Relaxed structures from a DFT study of As on Ti's site at the I2 stacking fault on (0001) in Ti (P63/mmc)

They can include metastable forms and reference structures, such as a clean host or a free molecule. Learned potentials proposed many of the starting structures, and made any amorphous part.

A guest at one site (AsTi119), relaxed in r2SCAN:
120
Lattice="8.8077 -5.0851 0 0 10.1703 0 -1.468 -0.8475 23.2781" pbc="T T T"
Ti 5.888 -3.4 2.278
Ti 1.479 -0.855 2.291
Ti 7.321 -0.858 2.286
Ti 4.404 -0.827 2.287
Ti -0.001 1.708 2.291
Ti 2.919 1.685 2.278
Ti 5.889 1.684 2.285
Ti 1.486 4.227 2.287
Ti 7.327 4.231 2.292
Ti 4.403 4.258 2.285
Ti -0.001 6.799 2.278
Ti 2.917 6.769 2.286
Ti 4.395 -2.538 4.575
Ti 7.344 -2.546 4.615
Ti -0.001 0 4.606
Ti 2.93 -0.002 4.616
Ti 5.871 0 4.626
Ti 1.463 2.539 4.616
Ti 4.412 2.547 4.574
Ti 7.339 2.547 4.616
Ti -0.001 5.075 4.575
Ti 2.935 5.085 4.626
Ti 5.876 5.083 4.616
Ti 1.467 7.633 4.615
Ti 5.809 -3.356 6.894
Ti 4.376 -0.855 6.931
Ti 7.357 -0.868 6.93
Ti 2.997 1.73 6.894
Ti 5.878 1.721 6.93
Ti 1.448 4.217 6.931
Ti 4.429 4.23 6.93
Ti -0.002 6.709 6.894
Ti 2.927 6.806 6.93
Ti 1.415 -0.819 6.954
Ti -0.002 1.635 6.954
Ti 7.388 4.266 6.954
Ti 7.359 -2.589 9.25
Ti 2.882 0.004 9.25
Ti 1.444 2.494 9.25
Ti 1.438 7.668 9.25
Ti 4.405 -2.544 9.277
As 0 0 9.29
Ti 5.871 -0.001 9.255
Ti 4.401 2.541 9.276
Ti 7.37 2.586 9.251
Ti -0.001 5.087 9.277
Ti 2.935 5.085 9.255
Ti 5.924 5.089 9.251
Ti 7.361 -4.249 11.577
Ti 5.913 -1.701 11.603
Ti 1.451 0.837 11.577
Ti 4.378 0.819 11.602
Ti 7.329 0.885 11.603
Ti 2.898 3.382 11.602
Ti 4.431 5.904 11.603
Ti 1.483 5.972 11.603
Ti 0.001 8.5 11.577
Ti 3.002 -1.732 11.658
Ti 5.809 3.354 11.658
Ti 0.002 3.466 11.658
Ti 5.893 -3.401 13.917
Ti 1.464 -0.844 13.918
Ti 0.001 1.69 13.918
Ti 2.918 1.685 13.921
Ti 7.347 4.242 13.921
Ti 0.001 6.804 13.917
Ti 4.417 -0.853 13.955
Ti 7.341 -0.833 13.958
Ti 5.861 1.687 13.955
Ti 4.392 4.233 13.955
Ti 1.47 4.252 13.955
Ti 2.949 6.774 13.958
Ti 7.343 -4.234 16.264
Ti 2.93 -1.686 16.287
Ti 5.867 -1.7 16.276
Ti 1.463 0.845 16.264
Ti 4.406 0.849 16.277
Ti 7.344 0.853 16.276
Ti 0.005 3.381 16.287
Ti 2.938 3.391 16.277
Ti 5.875 3.392 16.287
Ti 1.461 5.932 16.276
Ti 4.411 5.934 16.276
Ti 0.004 8.476 16.264
Ti 5.874 -3.391 18.59
Ti 1.467 -0.846 18.597
Ti 4.404 -0.848 18.597
Ti 7.341 -0.848 18.587
Ti 0.001 1.693 18.597
Ti 2.934 1.694 18.582
Ti 5.872 1.696 18.596
Ti 1.468 4.238 18.597
Ti 4.404 4.237 18.596
Ti 7.341 4.238 18.588
Ti 0.001 6.782 18.59
Ti 2.936 6.781 18.587
Ti 7.339 -4.247 20.917
Ti 2.936 -1.704 20.922
Ti 5.88 -1.691 20.919
Ti 7.34 0.838 20.916
Ti 1.476 0.852 20.915
Ti 4.396 0.852 20.918
Ti -0.008 3.395 20.922
Ti 2.935 3.381 20.918
Ti 5.879 3.394 20.923
Ti 1.476 5.937 20.919
Ti 4.396 5.938 20.916
Ti -0.008 8.479 20.917
Ti 5.872 -3.391 23.23
Ti 1.467 -0.848 23.233
Ti 4.404 -0.848 23.235
Ti 7.339 -0.847 23.25
Ti -0.001 1.695 23.233
Ti 2.936 1.695 23.248
Ti 5.871 1.695 23.232
Ti 1.468 4.238 23.235
Ti 4.404 4.237 23.232
Ti 7.34 4.238 23.249
Ti 0 6.781 23.23
Ti 2.936 6.779 23.25

A guest at one site (AsTi119), relaxed in r2SCAN:
120
Lattice="8.8077 -5.0851 0 0 10.1703 0 -1.468 -0.8475 23.2781" pbc="T T T"
Ti 5.873 -3.39 2.304
Ti 7.348 -0.852 2.273
Ti 1.478 -0.838 2.296
Ti 4.393 -0.838 2.295
Ti 0.014 1.699 2.296
Ti 2.935 1.695 2.295
Ti 5.86 1.699 2.295
Ti 1.471 4.223 2.295
Ti 4.401 4.225 2.295
Ti 7.33 4.232 2.272
Ti 0.001 6.781 2.304
Ti 2.936 6.79 2.273
Ti 7.372 -2.554 4.598
Ti 4.398 -2.51 4.597
Ti -0.062 -0.036 4.579
Ti 5.932 -0.036 4.58
Ti 2.935 0.054 4.629
Ti 1.514 2.515 4.629
Ti 4.357 2.516 4.629
Ti 7.308 2.53 4.598
Ti 0.025 5.064 4.597
Ti 5.845 5.063 4.598
Ti 2.935 5.155 4.58
Ti 1.474 7.661 4.598
Ti 5.871 -3.39 6.915
Ti 7.38 -0.871 6.933
Ti 1.436 -0.804 6.916
Ti 4.433 -0.805 6.915
Ti 0.022 1.646 6.916
Ti 5.847 1.646 6.915
Ti 1.519 4.242 6.915
Ti 4.348 4.241 6.915
Ti 7.297 4.213 6.932
Ti 0 6.779 6.915
Ti 2.935 6.827 6.933
As 2.935 1.694 6.953
Ti 2.935 0.024 9.226
Ti 1.489 2.53 9.226
Ti 4.381 2.53 9.226
Ti 7.365 -2.578 9.263
Ti 4.42 -2.503 9.263
Ti -0.074 -0.042 9.291
Ti 5.942 -0.042 9.292
Ti 7.312 2.507 9.262
Ti 0.043 5.08 9.263
Ti 5.827 5.079 9.262
Ti 2.935 5.167 9.292
Ti 1.45 7.667 9.263
Ti 7.326 -4.244 11.626
Ti 2.936 -1.674 11.575
Ti 5.886 -1.702 11.628
Ti 1.468 0.848 11.566
Ti 4.403 0.848 11.564
Ti 7.354 0.84 11.626
Ti 0.019 3.38 11.575
Ti 2.936 3.389 11.564
Ti 5.855 3.38 11.575
Ti 1.469 5.949 11.628
Ti 4.405 5.949 11.626
Ti -0.013 8.467 11.626
Ti 1.469 -0.843 13.937
Ti 4.402 -0.84 13.937
Ti 0.005 1.694 13.937
Ti 2.938 1.696 13.92
Ti 5.867 1.692 13.937
Ti 1.473 4.233 13.937
Ti 4.399 4.235 13.937
Ti 5.873 -3.391 13.966
Ti 7.354 -0.853 13.951
Ti 7.33 4.232 13.95
Ti -0.001 6.782 13.966
Ti 2.938 6.796 13.951
Ti 7.344 -4.237 16.283
Ti 2.936 -1.693 16.275
Ti 5.871 -1.692 16.279
Ti 1.471 0.849 16.27
Ti 4.402 0.85 16.272
Ti 7.337 0.848 16.283
Ti 0.002 3.39 16.275
Ti 2.937 3.388 16.272
Ti 5.872 3.39 16.272
Ti 1.47 5.93 16.279
Ti 4.403 5.93 16.283
Ti 0.003 8.479 16.283
Ti 5.872 -3.386 18.598
Ti 7.338 -0.85 18.596
Ti 1.469 -0.842 18.594
Ti 4.407 -0.847 18.592
Ti 0.005 1.693 18.594
Ti 2.933 1.694 18.593
Ti 5.871 1.699 18.593
Ti 1.47 4.24 18.592
Ti 4.406 4.235 18.593
Ti 7.336 4.235 18.595
Ti 0.004 6.778 18.598
Ti 2.933 6.78 18.596
Ti 7.34 -4.237 20.919
Ti 2.936 -1.695 20.917
Ti 5.871 -1.694 20.927
Ti 1.469 0.848 20.922
Ti 4.404 0.848 20.917
Ti 7.34 0.848 20.92
Ti 0 3.39 20.917
Ti 2.937 3.39 20.917
Ti 5.873 3.391 20.926
Ti 1.468 5.931 20.927
Ti 4.404 5.932 20.92
Ti 0.001 8.475 20.919
Ti 2.946 -3.385 23.241
Ti 5.872 -3.401 23.242
Ti 1.468 -0.854 23.245
Ti -1.458 -0.842 23.238
Ti 4.394 -0.842 23.238
Ti -0.005 1.698 23.245
Ti 2.942 1.699 23.246
Ti 5.872 1.684 23.241
Ti -1.458 4.243 23.241
Ti 1.468 4.226 23.238
Ti 4.394 4.244 23.241
Ti -0.01 6.786 23.242

A guest at one site (AsTi119), relaxed in r2SCAN:
120
Lattice="8.8077 -5.0851 0 0 10.1703 0 -1.468 -0.8475 23.2781" pbc="T T T"
Ti 5.815 -3.357 2.261
Ti 7.344 -0.889 2.291
Ti 1.422 -0.821 2.301
Ti 4.365 -0.831 2.292
Ti -0.001 1.642 2.301
Ti 2.993 1.728 2.261
Ti 5.906 1.72 2.292
Ti 1.463 4.196 2.292
Ti 4.442 4.255 2.292
Ti 7.385 4.264 2.301
Ti 0 6.715 2.261
Ti 2.902 6.805 2.291
Ti 7.328 -2.603 4.594
Ti 4.378 -2.53 4.593
As 0 0 4.605
Ti 2.887 0.04 4.595
Ti 5.871 -0.001 4.593
Ti 1.478 2.48 4.595
Ti 4.428 2.556 4.593
Ti 7.4 2.566 4.594
Ti -0.002 5.056 4.593
Ti 2.935 5.085 4.593
Ti 5.922 5.125 4.594
Ti 1.41 7.648 4.594
Ti 5.808 -3.355 6.946
Ti 7.346 -0.89 6.915
Ti 1.421 -0.822 6.901
Ti 4.363 -0.834 6.914
Ti -0.001 1.642 6.901
Ti 2.998 1.731 6.945
Ti 5.903 1.722 6.914
Ti 1.459 4.195 6.914
Ti 4.442 4.251 6.914
Ti 7.383 4.263 6.902
Ti -0.001 6.708 6.946
Ti 2.902 6.807 6.915
Ti 2.925 -0.005 9.25
Ti 5.87 -0.001 9.225
Ti 1.458 2.536 9.25
Ti 2.934 5.084 9.225
Ti 4.398 -2.54 9.266
Ti 7.348 -2.549 9.251
Ti -0.001 -0.001 9.256
Ti 4.408 2.545 9.266
Ti 7.339 2.552 9.251
Ti -0.001 5.079 9.266
Ti 5.88 5.08 9.251
Ti 1.466 7.638 9.251
Ti 7.338 -4.236 11.608
Ti 2.931 -1.689 11.613
Ti 5.871 -1.69 11.599
Ti 1.469 0.848 11.607
Ti 4.411 0.847 11.6
Ti 7.337 0.844 11.599
Ti 0.003 3.382 11.613
Ti 2.939 3.396 11.6
Ti 5.879 3.394 11.614
Ti 1.472 5.929 11.599
Ti 4.399 5.932 11.599
Ti 0.001 8.473 11.608
Ti 5.871 -3.389 13.943
Ti 1.468 -0.846 13.95
Ti 4.406 -0.846 13.946
Ti 7.339 -0.847 13.944
Ti 0.001 1.695 13.95
Ti 2.938 1.696 13.941
Ti 5.873 1.694 13.945
Ti 1.47 4.239 13.946
Ti 4.403 4.239 13.945
Ti 7.342 4.239 13.948
Ti 0.001 6.779 13.943
Ti 2.936 6.779 13.944
Ti 7.34 -4.24 16.283
Ti 2.938 -1.699 16.282
Ti 5.876 -1.693 16.279
Ti 1.472 0.85 16.281
Ti 4.401 0.849 16.279
Ti 7.34 0.846 16.278
Ti -0.002 3.394 16.282
Ti 2.936 3.387 16.279
Ti 5.874 3.392 16.283
Ti 1.472 5.935 16.279
Ti 4.403 5.934 16.278
Ti -0.002 8.477 16.283
Ti 5.871 -3.389 18.594
Ti 1.47 -0.847 18.595
Ti 4.404 -0.847 18.596
Ti 7.34 -0.847 18.602
Ti 0.001 1.696 18.595
Ti 2.936 1.695 18.602
Ti 5.871 1.694 18.595
Ti 1.469 4.238 18.596
Ti 4.402 4.237 18.595
Ti 7.34 4.237 18.599
Ti 0.001 6.779 18.594
Ti 2.936 6.78 18.602
Ti 7.34 -4.23 20.926
Ti 2.938 -1.685 20.927
Ti 5.863 -1.698 20.926
Ti 1.46 0.843 20.921
Ti 4.411 0.841 20.926
Ti 7.34 0.858 20.92
Ti 0.009 3.387 20.927
Ti 2.934 3.4 20.926
Ti 5.865 3.386 20.927
Ti 1.461 5.926 20.926
Ti 4.413 5.928 20.92
Ti 0.007 8.472 20.926
Ti 5.881 -3.398 23.249
Ti 7.34 -0.86 23.233
Ti 2.948 1.702 23.233
Ti 5.874 1.705 23.25
Ti 4.414 4.234 23.25
Ti 7.34 4.238 23.244
Ti -0.003 6.792 23.249
Ti 2.925 6.787 23.233
Ti 1.457 -0.851 23.25
Ti 4.403 -0.848 23.265
Ti -0.009 1.687 23.25
Ti 1.468 4.237 23.265

A guest at one site (AsTi119), relaxed in r2SCAN:
120
Lattice="8.8077 -5.0851 0 0 10.1703 0 -1.468 -0.8475 23.2781" pbc="T T T"
Ti 5.871 -3.39 2.28
Ti 7.363 -0.86 2.279
Ti 1.459 -0.784 2.279
Ti 4.412 -0.786 2.279
Ti 0.05 1.656 2.279
As 2.935 1.695 2.277
Ti 5.819 1.656 2.279
Ti 1.526 4.214 2.279
Ti 4.343 4.212 2.279
Ti 7.317 4.225 2.279
Ti 0 6.779 2.28
Ti 2.936 6.806 2.279
Ti 7.378 -2.561 4.581
Ti 4.399 -2.5 4.582
Ti -0.058 -0.033 4.614
Ti 5.927 -0.033 4.614
Ti 2.936 0.052 4.571
Ti 1.513 2.516 4.571
Ti 4.359 2.516 4.572
Ti 7.3 2.524 4.581
Ti 0.034 5.06 4.582
Ti 2.935 5.15 4.614
Ti 5.836 5.06 4.581
Ti 1.471 7.67 4.581
Ti 5.871 -3.391 6.895
Ti 7.348 -0.854 6.922
Ti 1.476 -0.84 6.913
Ti 4.393 -0.84 6.914
Ti 0.011 1.699 6.913
Ti 2.934 1.694 6.913
Ti 5.861 1.698 6.913
Ti 1.469 4.224 6.914
Ti 4.401 4.226 6.913
Ti 7.328 4.231 6.922
Ti -0.001 6.78 6.895
Ti 2.934 6.791 6.922
Ti 4.406 -2.548 9.254
Ti 7.334 -2.545 9.254
Ti 0.002 0.001 9.263
Ti 2.936 -0.002 9.256
Ti 5.866 0.003 9.264
Ti 1.466 2.544 9.256
Ti 4.403 2.542 9.256
Ti 7.346 2.54 9.255
Ti -0.004 5.09 9.254
Ti 2.936 5.079 9.264
Ti 5.872 5.092 9.255
Ti 1.463 7.624 9.254
Ti 7.34 -4.236 11.608
Ti 2.937 -1.696 11.609
Ti 5.872 -1.695 11.604
Ti 1.468 0.847 11.609
Ti 4.405 0.848 11.614
Ti 7.34 0.848 11.61
Ti 0 3.391 11.609
Ti 2.937 3.391 11.614
Ti 5.874 3.391 11.605
Ti 1.468 5.933 11.604
Ti 4.405 5.933 11.61
Ti 0.001 8.475 11.608
Ti 5.873 -3.384 13.95
Ti 4.409 -0.851 13.948
Ti 7.335 -0.85 13.949
Ti 5.874 1.703 13.95
Ti 1.468 4.244 13.948
Ti 4.412 4.235 13.95
Ti 7.337 4.236 13.948
Ti 0.006 6.778 13.95
Ti 2.931 6.777 13.949
Ti 1.47 -0.843 13.95
Ti 0.005 1.694 13.95
Ti 2.932 1.693 13.953
Ti 7.34 -4.237 16.28
Ti 2.937 -1.696 16.28
Ti 5.873 -1.694 16.292
Ti 1.468 0.848 16.288
Ti 4.406 0.848 16.281
Ti 7.341 0.848 16.283
Ti 0 3.391 16.28
Ti 2.937 3.391 16.281
Ti 5.873 3.391 16.291
Ti 1.469 5.933 16.292
Ti 4.405 5.934 16.283
Ti 0 8.475 16.28
Ti 5.87 -3.401 18.603
Ti 1.468 -0.857 18.602
Ti 4.394 -0.842 18.596
Ti 7.349 -0.839 18.603
Ti -0.008 1.7 18.602
Ti 2.945 1.7 18.603
Ti 5.875 1.683 18.603
Ti 1.468 4.226 18.596
Ti 4.395 4.246 18.603
Ti 7.351 4.244 18.597
Ti -0.011 6.784 18.603
Ti 2.948 6.784 18.603
Ti 7.351 -4.234 20.933
Ti 2.927 -1.686 20.933
Ti 5.883 -1.702 20.914
Ti 1.467 0.847 20.923
Ti 4.394 0.85 20.933
Ti 0.003 3.378 20.933
Ti 2.934 3.38 20.933
Ti 5.859 3.383 20.914
Ti 1.468 5.946 20.914
Ti 0.009 8.483 20.933
Ti 7.34 0.849 20.952
Ti 4.405 5.933 20.952
Ti 5.912 -3.406 23.248
Ti 2.93 -3.348 23.246
Ti 4.462 -0.881 23.215
Ti 5.832 1.678 23.248
Ti -1.434 4.212 23.246
Ti 4.37 4.212 23.248
Ti 7.281 4.203 23.214
Ti 1.468 4.305 23.215
Ti 0.006 6.823 23.248
Ti 1.468 -0.793 23.257
Ti 0.047 1.668 23.257
Ti 2.889 1.668 23.256

A guest at one site (AsTi119), relaxed in r2SCAN:
120
Lattice="8.8077 -5.0851 0 0 10.1703 0 -1.468 -0.8475 23.2781" pbc="T T T"
Ti 5.814 -3.357 2.3
Ti 7.344 -0.889 2.267
Ti 1.423 -0.822 2.258
Ti 4.365 -0.831 2.266
Ti -0.001 1.643 2.258
Ti 2.994 1.729 2.3
Ti 5.906 1.72 2.266
Ti 1.462 4.196 2.266
Ti 4.442 4.255 2.266
Ti 7.383 4.263 2.26
Ti 0 6.713 2.3
Ti 2.902 6.805 2.267
Ti 7.346 -2.551 4.579
Ti 4.391 -2.536 4.597
Ti 0 0 4.584
Ti 2.925 -0.003 4.578
Ti 5.87 0 4.561
Ti 1.46 2.535 4.578
Ti 4.417 2.55 4.596
Ti 7.342 2.55 4.578
Ti -0.001 5.07 4.597
Ti 2.935 5.084 4.561
Ti 5.879 5.083 4.578
Ti 1.464 7.637 4.579
Ti 5.88 -3.395 6.924
Ti 1.475 -0.852 6.916
Ti 7.328 -0.851 6.918
Ti 4.406 -0.837 6.918
Ti -0.001 1.703 6.916
Ti 2.926 1.689 6.923
Ti 5.878 1.686 6.918
Ti 1.478 4.234 6.918
Ti 4.4 4.248 6.918
Ti 7.331 4.233 6.915
Ti -0.001 6.79 6.924
Ti 2.927 6.772 6.918
Ti 4.405 -2.544 9.256
Ti 7.339 -2.542 9.262
Ti -0.001 -0.001 9.258
Ti 2.937 0 9.261
Ti 5.871 -0.001 9.262
Ti 1.468 2.544 9.261
Ti 4.399 2.54 9.256
Ti 7.337 2.541 9.261
Ti -0.001 5.087 9.256
Ti 2.935 5.085 9.262
Ti 5.869 5.084 9.261
Ti 1.469 7.627 9.262
Ti 7.342 -4.239 11.612
Ti 2.939 -1.697 11.612
Ti 5.873 -1.694 11.612
Ti 1.468 0.847 11.609
Ti 7.342 0.847 11.61
Ti 4.403 0.85 11.612
Ti 0 3.394 11.612
Ti 2.938 3.388 11.612
Ti 5.873 3.391 11.613
Ti 1.469 5.933 11.612
Ti 4.405 5.935 11.61
Ti 0 8.478 11.612
Ti 7.341 4.238 13.95
Ti 5.872 -3.389 13.95
Ti 1.47 -0.846 13.95
Ti 4.405 -0.847 13.953
Ti 7.34 -0.847 13.956
Ti 0.002 1.696 13.95
Ti 2.937 1.695 13.955
Ti 5.872 1.694 13.951
Ti 1.469 4.238 13.953
Ti 4.403 4.238 13.951
Ti 0.001 6.78 13.95
Ti 2.937 6.78 13.956
Ti 7.341 -4.231 16.289
Ti 2.939 -1.686 16.29
Ti 5.864 -1.697 16.29
Ti 1.461 0.844 16.284
Ti 4.411 0.841 16.29
Ti 7.34 0.857 16.283
Ti 0.01 3.388 16.29
Ti 2.934 3.4 16.29
Ti 5.867 3.387 16.29
Ti 1.462 5.927 16.29
Ti 4.412 5.929 16.283
Ti 0.006 8.472 16.289
Ti 5.88 -3.399 18.609
Ti 1.457 -0.851 18.61
Ti 7.34 -0.86 18.592
Ti 4.404 -0.848 18.627
Ti -0.008 1.687 18.61
Ti 2.948 1.702 18.592
Ti 5.875 1.705 18.61
Ti 1.468 4.237 18.627
Ti 4.414 4.235 18.61
Ti 7.341 4.238 18.602
Ti -0.003 6.792 18.609
Ti 2.925 6.787 18.592
Ti 7.34 -4.292 20.94
Ti 2.897 -1.678 20.931
Ti 5.876 -1.737 20.93
Ti 7.34 0.782 20.899
Ti 1.526 0.881 20.899
Ti 4.439 0.873 20.931
Ti -0.005 3.348 20.931
Ti 2.976 3.408 20.931
Ti 5.918 3.417 20.939
Ti 1.433 5.958 20.93
Ti 4.347 5.966 20.899
Ti -0.047 8.502 20.94
Ti 5.863 -3.452 23.235
Ti 7.339 -0.873 23.234
Ti 1.417 -0.807 23.235
Ti 4.404 -0.848 23.234
Ti 0.009 1.631 23.235
Ti 2.958 1.708 23.234
Ti 5.933 1.721 23.235
Ti 1.468 4.238 23.234
As 7.34 4.238 23.238
Ti 4.457 4.278 23.235
Ti -0.058 6.804 23.235
Ti 2.914 6.792 23.234
